Computed values

[transition-state theory on optB88-vdW//r2SCAN+rVV10] amorphous HfO₂ with 6.7 OH/nm², reaction C2H6ClOSi* + H* → C2H7ClOSi at a full inhibitor layer of dichlorodimethylsilane (bound by SiMe2Cl2 + H* → SiC2H6Cl* + HCl; 3.3 per nm²), 1.19 nm² of surface per supercell (remark: r2SCAN+rVV10 missed its lab check on layers' densities and losses; one patch of a glass that a learned potential made; the saddle may be that of another motion): Arrhenius Ea of the forward reaction at 250 °C = 0.58 eV, log10[k₊ (s⁻¹)] for the forward reaction at 250 °C = 8.3, log10 of the backward rate constant (s⁻¹) at 250 °C = 11.4
[transition-state theory on rev-vdW-DF2//r2SCAN+rVV10] bare TiN(100), reaction C2H5S* → C2H5* + S* at a full inhibitor layer of diethyl sulfide (bound by Et2S → C2H5S* + C2H5*; 2.2 per nm²), 1.78 nm² cell (remark: r2SCAN+rVV10 missed its lab check on layers' densities and losses; the reference surface relaxed to a lower form; with estimated vibrations): Arrhenius Ea of the forward reaction at 250 °C = 1.66 eV, log10[k₊ (s⁻¹)] for the forward reaction at 250 °C = -2.5, log10 of the forward turnover frequency in s⁻¹ at 250 °C, neglecting the reverse reaction = -2.5